Formula & System & Method & Remark & Result \\
\hline
amorphous In-Ga-Zn oxide (In:Ga:Zn = 1:1:2) & O atom (neighbours Ga at 1.86 Å (which has 4 O), Zn at 2.06 Å (4 O), In at 2.12 Å (6 O), In at 2.23 Å (6 O)), defect-free, quenched sample 5, 1 eV broadening, energy scale calibrated to ZnO's measured peak & LAK with a full core hole on r2SCAN geometries & such values missed their lab check; a learned potential made the glass & O K-edge XANES onset energy at σ = 0.25 Mb 532.61 eV; centre of gravity of the oxygen K-edge X-ray absorption spectrum over 528–548 eV 538.50 eV; energy position of peak 1 of 2 in the O K-edge X-ray absorption near-edge structure 534.8 eV; energy position of oxygen K-edge XANES peak 2 of 2 538.6 eV \\
amorphous oxide with a metal composition of In:Ga:Zn = 2:3:1 & O atom (neighbours Ga at 1.86 Å (which has 4 O), In at 2.08 Å (5 O), In at 2.09 Å (6 O)), no defects, quench #5, broadening = 1 eV, energy calibrated to expt. ZnO peak & LAK with a full core hole on r2SCAN geometries & such values missed their lab check; a learned potential made the glass & O K-edge XANES onset energy at σ = 0.25 Mb 531.73 eV; centre of gravity of the oxygen K-edge X-ray absorption spectrum over 528–548 eV 538.56 eV; energy position of peak 1 of 3 in the O K-edge X-ray absorption near-edge structure 533.8 eV; energy position of oxygen K-edge XANES peak 2 of 3 539.7 eV; O K-edge XAS peak energy E_peak (3rd of 3) 544.9 eV \\
amorphous oxide of Ga and Zn in the atomic ratio 2:1 & O atom (neighbours Ga at 1.82 Å (which has 4 O), Ga at 1.89 Å (5 O), Ga at 2.00 Å (5 O)), no defects, quench #8, broadening = 1 eV, energy calibrated to expt. ZnO peak & LAK with a full core hole on r2SCAN geometries & such values missed their lab check; a learned potential made the glass & O K-edge XANES onset energy at σ = 0.25 Mb 532.14 eV; centre of gravity of the oxygen K-edge X-ray absorption spectrum over 528–548 eV 539.34 eV; energy position of peak 1 of 3 in the O K-edge X-ray absorption near-edge structure 534.4 eV; energy position of oxygen K-edge XANES peak 2 of 3 538.1 eV; O K-edge XAS peak energy E_peak (3rd of 3) 540.6 eV \\
amorphous oxide with a metal composition of In:Ga:Zn = 5:1:6 & O atom (neighbours Zn at 1.94 Å (which has 4 O), Zn at 2.08 Å (5 O), In at 2.12 Å (6 O)), no defects, quench #7, broadening = 1 eV, energy calibrated to expt. ZnO peak & r2SCAN with half a core hole & such values missed their lab check; a learned potential made the glass & O K-edge XANES onset energy at σ = 0.25 Mb 531.40 eV; centre of gravity of the oxygen K-edge X-ray absorption spectrum over 528–548 eV 538.35 eV; energy position of peak 1 of 5 in the O K-edge X-ray absorption near-edge structure 533.7 eV; energy position of oxygen K-edge XANES peak 2 of 5 537.2 eV; O K-edge XAS peak energy E_peak (3rd of 5) 539.4 eV; E_peak (O K-edge XAS, peak 4 of 5) 544.1 eV \\